First-principles data

IrSi2 in I4/mcm was studied in PET-OMat-S (machine-learned potential), where its C44 equals 35.56 GPa, its ν_VRH equals 0.336, its polycrystalline longitudinal elastic wave velocity v_l equals 5.578 km/s, its speed of sound (shear waves, polycrystal) equals 2.769 km/s and its Debye temperature from elastic constants equals 379.4 K.
Mn1 O6 Pd2 in P-31m, #162 was studied in r2SCAN+rVV10 (remark: doubtful), where its lattice parameter c equals 4.269 Å.